Simulation summary

Q: What does RPBE on rescaled rev-vdW-DF2 geometries give for substitutional Nb on one Si site 1.9 Å below the Si-terminated NbSi2(10-12) surface (remark: the same calculation in rev-vdW-DF2 missed its lab check on pure metals)?
A: The substitution energy (Nb taken from solid Nb, Si returned to solid Si) is 1.61 eV and the segregation energy (from the like site 4.1 Å deep, negative if this site is favored) is -0.20 eV.

Q: What does r²SCAN+rVV10 on rescaled rev-vdW-DF2 geometries give for one nickel atom incorporated on the silicon sublattice of TiSi at 0.7 Å below the Si/Ti-terminated (210) face (b shortest, a longest axis (b < c < a)) (remark: the same calculation in rev-vdW-DF2 missed its lab check on pure metals)?
A: The substitution energy (Ni taken from ferromagnetic solid Ni, Si returned to solid Si) is 1.18 eV and the segregation energy (from the like site 5.0 Å deep, negative if this site is favored) is 0.24 eV.

Task: estimate the r²SCAN+rVV10 on rescaled rev-vdW-DF2 geometries result for one molybdenum atom incorporated on the silicon sublattice of Ti5Si3 at 5.1 Å below the Si/Ti-terminated (0001) face (remark: the same calculation in rev-vdW-DF2 missed its lab check on pure metals; the slab may have a lower magnetic state).
Answer: substitution energy (Mo taken from solid Mo, Si returned to solid Si) 3.14 eV

Task: estimate the BEEF-vdW on rescaled rev-vdW-DF2 geometries result for one antimony atom incorporated on the nickel sublattice of NiSi at 5.0 Å below the Ni/Si-terminated (010) face (b < a < c setting) (remark: the same calculation in rev-vdW-DF2 missed its lab check on pure metals).
Answer: substitution energy (Sb taken from gaseous SbH3 minus 3/2 H2, Ni returned to ferromagnetic solid Ni) 3.07 eV

Q: What does rev-vdW-DF2 give for rhodium incorporated substitutionally at one lattice site 3.4 Å into ferromagnetic nickel from its (100) surface (remark: this method missed its lab check on pure metals)?
A: The substitution energy (Rh taken from solid Rh, Ni returned to ferromagnetic solid Ni) is 0.15 eV and the segregation energy (from the like site 5.2 Å deep, negative if this site is favored) is 0.00 eV.

Task: estimate the rev-vdW-DF2 result for a single Ru-on-Al antisite defect 2.1 Å under the RuAl(110) surface with Al/Ru termination (remark: this method missed its lab check on pure metals; magnetic, but relaxed without spin).
Answer: substitution energy (Ru taken from solid Ru, Al returned to solid Al) 2.17 eV

Q: What does BEEF-vdW on rescaled rev-vdW-DF2 geometries give for one molybdenum atom incorporated substitutionally on the tantalum sublattice 3.7 Å beneath the epsilon-TaN(10-11) surface terminated by nitrogen (remark: the same calculation in rev-vdW-DF2 missed its lab check on pure metals)?
A: The substitution energy (Mo taken from solid Mo, Ta returned to solid Ta) is 2.01 eV.

Q: What does r²SCAN+rVV10 on rescaled rev-vdW-DF2 geometries give for Ir in place of one W atom 4.6 Å below the W(100) surface (remark: the same calculation in rev-vdW-DF2 missed its lab check on pure metals)?
A: The substitution energy (Ir taken from solid Ir, W returned to solid W) is 0.54 eV.

Q: What does PBEsol on r²SCAN geometries give for Hf substituting for Zr in amorphous ZrB2 (sample mean, one value per site) (remark: not checked against measurements; a learned potential made the glass)?
A: The substitution energy (against bulk Hf and bulk Zr) is 0.09 eV.

Task: estimate the RPBE on r²SCAN geometries result for B substituting for Ti in amorphous Ti38B25N37 (sample mean, one value per site) (remark: not checked against measurements; a learned potential made the glass).
Answer: substitution energy (against bulk B and bulk Ti) 2.89 eV

Q: What does rev-vdW-DF2 give for Ga in place of one N atom 2.1 Å below the TiN(100) surface (remark: this method missed its lab check on pure metals; run without spin, though it may be magnetic)?
A: The substitution energy (Ga taken from gaseous GaH3 minus 3/2 H2, N returned to gaseous NH3 minus 3/2 H2) is 4.86 eV and the segregation energy (from the like site 4.3 Å deep, negative if this site is favored) is -0.29 eV.